Calculated properties

| Crystal | Theory | Remark | log10 of the upper limit to the rate constant in s⁻¹ at 300 °C in 100 Pa of N2 |
|---|---|---|---|
| gas-phase reaction BH2N(C(CH3)(NCH3))(CH3) → CH3NC(CH3)NCH2 + BH3 | transition-state theory on r2SCAN-D4//PBE0-D3(BJ) with Lindemann falloff | the same calculation in ωB97M-V missed its lab check on main-group rates; the saddle lies below the separated products | -6.8 |